{"formula": "ScC₂O₄N₂H₄F", "sg": "P4/n, No. 85", "xc": "HSE06, of the electrons alone, at long wavelengths", "index of refraction": 1.520, "birefringence": 0.201}
{"formula": "CaGdTiMoO₆", "sg": "P2₁, No. 4", "xc": "HSE06, on the structure from r2SCAN+U, of the electrons alone, at long wavelengths", "index of refraction": 2.375, "birefringence": 0.202}
{"formula": "YTiRuO6", "sg": "P21/c", "xc": "HSE06, on the structure from r2SCAN, of the electrons alone, at long wavelengths", "index of refraction": 2.553, "birefringence": 0.274}
{"formula": "Sr2Ru2O7", "sg": "Cmc21", "xc": "HSE06, on the structure from r2SCAN, of the electrons alone, at long wavelengths", "index of refraction": 2.607, "birefringence": 0.269}
{"formula": "Cr₄Ti₅GeO₁₈", "sg": "P1, No. 1", "xc": "HSE06, on the structure from r2SCAN, of the electrons alone, at long wavelengths", "index of refraction": 2.293, "birefringence": 0.154}
{"formula": "LuCdF₅", "sg": "P2₁/c, No. 14", "xc": "PBE0, of the electrons alone, at long wavelengths", "index of refraction": 1.571, "birefringence": 0.009}
{"formula": "CaScAsF₂", "sg": "P3m1, No. 156", "xc": "HSEsol, of the electrons alone, at long wavelengths", "index of refraction": 2.338, "birefringence": 0.511}
{"formula": "LiLa₃Ti₂O₉", "sg": "P2₁/c, No. 14", "xc": "HSE06, of the electrons alone, at long wavelengths", "index of refraction": 2.144, "birefringence": 0.042}
{"formula": "Na4CaFe3(PO4)4", "sg": "P2/m", "xc": "HSE06, on the structure from r2SCAN+U, of the electrons alone, at long wavelengths", "index of refraction": 1.664, "birefringence": 0.029}
{"formula": "wolframite-type FeVO4", "sg": "P2/c", "xc": "HSE06, on the structure from r2SCAN+U, of the electrons alone, at long wavelengths", "index of refraction": 2.663, "birefringence": 0.365}
{"formula": "Nd₂Zr₃O₉", "sg": "P1̄, No. 2", "xc": "HSEsol, of the electrons alone, at long wavelengths", "index of refraction": 2.100, "birefringence": 0.037}
{"formula": "TaVO5", "sg": "P21/c", "xc": "r2SCAN+U, of the electrons alone, at long wavelengths", "index of refraction": 2.107, "birefringence": 0.045}
{"formula": "Mn₄Ti₃Ge₅O₂₀", "sg": "P1̄, No. 2", "xc": "HSE06, on the structure from r2SCAN+U, of the electrons alone, at long wavelengths", "index of refraction": 1.995, "birefringence": 0.112}
{"formula": "CuTiO₃", "sg": "C2/m, No. 12", "xc": "HSE06, on the structure from r2SCAN+U, of the electrons alone, at long wavelengths", "index of refraction": 2.215, "birefringence": 0.201}
{"formula": "Ca3ZrTi2Si3O15", "sg": "C2/c", "xc": "PBE0, of the electrons alone, at long wavelengths", "index of refraction": 1.887, "birefringence": 0.134}
{"formula": "W₃Mo₃S₂₀", "sg": "Pm, No. 6", "xc": "r2SCAN, of the electrons alone, at long wavelengths", "index of refraction": 2.855, "birefringence": 1.268}